Simulation summary

We ran r2SCAN meta-GGA on La6UO12 in R-3 and found that its ε_elec from r2SCAN is 4.29.
We ran r2SCAN meta-GGA on Bi2GeTe4 in R-3m and found that its ε_elec from r2SCAN is 29.22.
When NaSi2N3 in Cmc21 is calculated with r2SCAN meta-GGA, the ε_elec from r2SCAN is 3.90.
We ran r2SCAN meta-GGA on KBiO2 in C2/c and found that its ε_elec from r2SCAN is 3.94.
When CaC2O4 in Pmna is calculated with r2SCAN meta-GGA, the ε_elec from r2SCAN is 2.22.
We ran r2SCAN meta-GGA on BaGeTeO6 in P312 and found that its ε_elec from r2SCAN is 3.24.
When 2H-SiC in P6_3mc is calculated with r2SCAN meta-GGA, the ε_elec from r2SCAN is 6.59. Experiment gives it an electronic permittivity of 6.84 (2H, along c).
We ran r2SCAN meta-GGA on ZrSeS in P2_1/m and found that its ε_elec from r2SCAN is 9.25.
When Rb2Ag2ZrS4 in C222 is calculated with r2SCAN meta-GGA, the ε_elec from r2SCAN is 4.41.
When Mg3CdSe4 in Pmn2_1 is calculated with r2SCAN meta-GGA, the ε_elec from r2SCAN is 4.65.
When CdC2O2N2H6I2 in P-1 is calculated with r2SCAN meta-GGA, the ε_elec from r2SCAN is 3.16.
When PbTb2Te4 in P2/m is calculated with r2SCAN meta-GGA, the ε_elec from r2SCAN is 9.54.
We ran r2SCAN meta-GGA on Sm3NS3 in Pnma and found that its ε_elec from r2SCAN is 6.56.
We ran r2SCAN meta-GGA on pyroxene-type BiGaO3 and found that its ε_elec from r2SCAN is 4.78.
When KNaS2 in P-62m is calculated with r2SCAN meta-GGA, the ε_elec from r2SCAN is 3.16.
When Hg2WO4 in C2/c is calculated with r2SCAN meta-GGA, the ε_elec from r2SCAN is 5.66.
We ran r2SCAN meta-GGA on HgCd2Te3 in P3m1 and found that its ε_elec from r2SCAN is 9.65.
We ran r2SCAN meta-GGA on Cd2UO5 in C2/c and found that its ε_elec from r2SCAN is 4.48.
We ran r2SCAN meta-GGA on AlSiCN in P3m1 and found that its ε_elec from r2SCAN is 5.35.
When Pb2As2O5 in P21/c is calculated with r2SCAN meta-GGA, the ε_elec from r2SCAN is 4.53.
When ilmenite-type ZnTiO3 is calculated with r2SCAN meta-GGA, the ε_elec from r2SCAN is 5.31.
When HgCd4Se4S in Imm2 is calculated with r2SCAN meta-GGA, the ε_elec from r2SCAN is 7.18.
When ilmenite-type ZnGeO3 is calculated with r2SCAN meta-GGA, the ε_elec from r2SCAN is 4.09.
When MgAl2Se4 in R-3m is calculated with r2SCAN meta-GGA, the ε_elec from r2SCAN is 5.39.
When Ge2Sb2Se5 in P-3m1 is calculated with r2SCAN meta-GGA, the ε_elec from r2SCAN is 28.04.
When Cu2GaBSe4 in I-4 is calculated with r2SCAN meta-GGA, the ε_elec from r2SCAN is 8.97.
We ran r2SCAN meta-GGA on Ba4SnS5 in R-3m and found that its ε_elec from r2SCAN is 5.50.
When BaCuInS3 in Cmcm is calculated with r2SCAN meta-GGA, the ε_elec from r2SCAN is 7.38.
We ran r2SCAN meta-GGA on HgIn2S4 in Fd-3m and found that its ε_elec from r2SCAN is 7.70.
We ran r2SCAN meta-GGA on Sr2SiTe2Se2 in P2_1/m and found that its ε_elec from r2SCAN is 5.92.
When stannite-type Cu2ZnGeS4 is calculated with r2SCAN meta-GGA, the ε_elec from r2SCAN is 7.80. Experimentally, Cu2ZnGeS4 (phase not stated) has an electronic permittivity of 6.3 (Sellmeier extrapolation to infinite wavelength, spectroscopic ellipsometry).
When Sc2Se2S in C2/m is calculated with r2SCAN meta-GGA, the ε_elec from r2SCAN is 8.11.